Nb2CO in No. 156, same cell size and shape as Nb2CN by DFT-PBE → resistivity–mean free path product in the basal plane 26.50 10⁻¹⁶ Ω m², ρλ along the c-axis 28.07 10⁻¹⁶ Ω m²
InVP2Cl2 in No. 6, +0.5% (100) biaxial strain by r2SCAN+rVV10 → largest local spin magnetic moment μ_spin 1.919 Bohr magnetons